DFT results

[HSE03] C54 TiGe2 [Fddd], -1% biaxial strain in the (001) plane: electronic density of states near the Fermi level (within about 0.2 eV) = 0.306 states/eV per atom, strain-induced change in total energy = 2.037 meV/atom, direction-averaged in-plane stress σip (positive for tension) = -2.173 GPa
[HSE06] Zr2Au4ZnAl [P-3m1]: electronic density of states near the Fermi level (within about 0.2 eV) = 0.289 states/eV per atom
[HSE06] Sr4PtAu [P4/mmm]: electronic density of states near the Fermi level (within about 0.2 eV) = 0.436 states/eV per atom
[HSEsol+SOC] MoO2I2 [C2/c], external pressure of 6 GPa: electronic density of states near the Fermi level (within about 0.2 eV) = 0.099 states/eV per atom
[r2SCAN] Zr6MnIn2 [P-62m]: electronic density of states near the Fermi level (within about 0.2 eV) = 0.956 states/eV per atom
[rVV10] PdCu2Sn2 [P-6m2]: electronic density of states near the Fermi level (within about 0.2 eV) = 0.326 states/eV per atom
[LDA] MoPt2-type VNi2, uniaxial [001] strain of +3%: electronic density of states near the Fermi level (within about 0.2 eV) = 0.828 states/eV per atom, average vF = 3.524 10⁵ m/s, strain-induced change in total energy = 8.088 meV/atom, applied uniaxial stress (σ > 0 for tension) = 7.938 GPa
[BLYP] V3Ni2 [I4/mmm], uniaxial [001] strain of +1%: electronic density of states near the Fermi level (within about 0.2 eV) = 1.010 states/eV per atom, strain-induced change in total energy = 0.902 meV/atom, applied uniaxial stress (σ > 0 for tension) = 2.433 GPa
[LDA] Cu4Sn [I4/m], +0.8% biaxial strain in the (001) plane: electronic density of states near the Fermi level (within about 0.2 eV) = 0.262 states/eV per atom
[HSE06] TiWGe4 [F222]: electronic density of states near the Fermi level (within about 0.2 eV) = 0.209 states/eV per atom
[PBEsol] Ti3PbB [Pm-3m]: electronic density of states near the Fermi level (within about 0.2 eV) = 0.743 states/eV per atom, G_VRH = 83.07 GPa, E_VRH = 206.4 GPa, elastic constant C11 = 283.8 GPa, elastic constant C12 = 58.07 GPa, elastic constant C44 = 67.55 GPa
[r2SCAN] Si5C [I-4m2], +2.25% biaxial strain in the (001) plane: electronic density of states near the Fermi level (within about 0.2 eV) = 0.026 states/eV per atom, strain-induced change in total energy = 11.04 meV/atom, direction-averaged in-plane stress σip (positive for tension) = 4.665 GPa
[PBEsol] ruthenium monoboride [P-6m2]: electronic density of states near the Fermi level (within about 0.2 eV) = 0.269 states/eV per atom, average vF = 6.717 10⁵ m/s
[HSE06] Sr2TiAlO6 [Fm-3m]: electronic density of states near the Fermi level (within about 0.2 eV) = 0.340 states/eV per atom
[HSE06] LaCaNiCu [Amm2]: electronic density of states near the Fermi level (within about 0.2 eV) = 0.599 states/eV per atom
[r2SCAN] LaNiCu2 [R3m]: electronic density of states near the Fermi level (within about 0.2 eV) = 0.523 states/eV per atom, average vF = 3.734 10⁵ m/s, intraband plasma frequency ωp (isotropic average) = 3.704 eV, ab-plane unscreened plasma frequency = 4.160 eV, intraband plasma energy for polarisation parallel to the c axis = 2.562 eV, ⟨ρλ⟩ (orientational average) = 16.93 10⁻¹⁶ Ω m²